First-principles data

Formula, Case, Functional, Remark, ¹⁷O quadrupole coupling constant (C_Q) [MHz]
amorphous phase of InGaZnO4 (3 K/ps quench), "O atom (bonded to 2 Ga and 1 Zn; 3.24 Å from the defect) at an O vacancy holding one H (charge -1; as H on metal; the missing O was bonded to 1 In, 1 Ga and 2 Zn; nearest metals Ga at 1.7 Å, Zn at 1.9 Å, In at 2.4 Å, Zn at 2.5 Å and Ga at 3.5 Å)", HSE06 on r2SCAN geometries, "such values missed their lab check; a learned potential made the glass; it may ionize in a larger cell; metals trap two of the electrons, and in HSE06 such forms are almost never as stable as charge +1", 4.49